1. monoclinic HfO2 in P21/c, Ta on Hf's site, charge -1, spin 1, about C1 symmetry, nucleus: Hf with 7 O at 2.04 to 2.26 Å, 3.39 Å from the atom with the most spin: r²SCAN on HSE06 geometries Voronoi spin population of the atom 0.023 electrons
2. β-silicon nitride, interstitial hydrogen atom paired with a boron-for-silicon substitution, charge -1, spin 1/2, about C1 symmetry, nucleus: Si with 4 N at 1.73 to 1.74 Å, 2.79 Å from the atom with the most spin: PBEsol on HSE06 geometries (remark: this charge is never the stable one) Voronoi spin population of the atom 0.000 electrons
3. silicon-I, substitutional iron, charge -1, spin 5/2, about Td symmetry, nucleus: Si with 4 Si at 2.34 to 2.36 Å, 3.86 Å from the atom with the most spin, mean of 12 alike: r²SCAN on HSE06 geometries Voronoi spin population of the atom 0.030 electrons
4. zinc-blende gallium arsenide in F4̄3m, No. 216, arsenic self-interstitial, charge 0, spin 1/2, about Cs symmetry, nucleus: Ga with 4 As at 2.35 to 2.50 Å, 2.35 Å from the atom with the most spin: r²SCAN on HSE06 geometries Voronoi spin population of the atom 0.009 electrons
5. 4H-silicon carbide, nickel-for-silicon substitution, 4H polytype, charge -2, spin 1, on the hexagonal site of Si, about C3v symmetry, nucleus: Si with 4 C at 1.81 to 1.91 Å, 3.05 Å from the atom with the most spin, mean of 3 alike: PBEsol on HSE06 geometries Voronoi spin population of the atom 0.010 electrons
6. α-Al2O3 in R-3c, Si on Al's site next to interstitial H, charge -1, spin 1/2, about C3 symmetry, nucleus: Al with 6 O at 1.84 to 1.98 Å, 3.2 Å from the atom with the most spin, mean of 3 alike: DD-PBE0 on HSE06 geometries Voronoi spin population of the atom 0.003 electrons
7. ordered Hf₀.₅Zr₀.₅O₂ in Pc, No. 7, interstitial hydrogen atom paired with a fluorine-for-oxygen substitution, polar orthorhombic phase, Hf and Zr in alternate (001) planes, charge +1, spin 1/2, on the O site with 1 Hf and 2 Zr at a mean 2.11 Å, about C1 symmetry, nucleus: F with 2 Zr at 2.20 to 2.30 Å, 1 Hf at 2.25 Å and 1 O at 2.46 Å, part of the defect, 2.2 Å from the atom with the most spin: r²SCAN on HSE06 geometries (remark: this charge is never the stable one) Voronoi spin population of the atom 0.015 electrons
8. tetragonal strontium titanate in I4/mcm, No. 140, copper-for-titanium substitution, charge -1, spin 1, about C1 symmetry, nucleus: Ti with 6 O at 1.91 to 2.01 Å, 3.9 Å from the atom with the most spin, mean of 3 alike: DFT-HSE06 (remark: some of the distortion may be the host's own) Voronoi spin population of the atom 0.013 electrons, s-orbital spin population in the atom's PAW sphere 0.002 electrons, atomic p spin population ρp (PAW sphere) 0.006 electrons, d contribution to the site's PAW-sphere spin magnetisation 0.010 electrons